DFT results

At the HSE06 hybrid DFT level, Zr3GeN2 in P63/mmc shows a density of states within about 0.4 eV of the Fermi level of 0.279 states/eV per atom.

According to DFT (PBEsol), the point defect N$_{\mathrm{i}}^{0}$ in PtSc$_6$Te$_2$ in P31m (27-atom supercell) has a density of states within about 0.4 eV of the Fermi level of 0.937 states/eV per atom.

According to r²SCAN-L, the point defect Sc$_{\mathrm{Y}}$ (17-fold site) in Ag$_3$Ga$_8$Y$_3$ in C2/m (1 of 6 replaced) has a density of states within about 0.4 eV of the Fermi level of 0.304 states/eV per atom.

According to HSE06 hybrid DFT, TaIr5Al4 in P4/mmm has a density of states within about 0.4 eV of the Fermi level of 0.155 states/eV per atom.

At the DFT (PBEsol) level, the point defect Sr$_{\mathrm{Ba}}$ in BaGaZn in P6$_3$/mmc (1 of 8 replaced) shows a density of states within about 0.4 eV of the Fermi level of 0.846 states/eV per atom.

According to HSE06 hybrid DFT, the point defect Hf$_{\mathrm{Y}}$ (5-fold site) in C$_5$Y$_4$ in Pbam (1 of 16 replaced) (remark: doubtful: the cells may differ in a second way, such as a distortion that only some of them made, so their differences needn't come from the stated change) has a density of states within about 0.4 eV of the Fermi level of 0.219 states/eV per atom.

According to HSE06 hybrid DFT, Cd substituting for Ag (site 1 of 3) in Sc6IrAg5 in Immm (1 in 10) has a density of states within about 0.4 eV of the Fermi level of 0.552 states/eV per atom.

At the DFT (PBEsol) level, the point defect Mn$_{\mathrm{Ta}}$ in MoNbTaW in Cmm2 (1 of 9 replaced) shows a density of states within about 0.4 eV of the Fermi level of 0.637 states/eV per atom.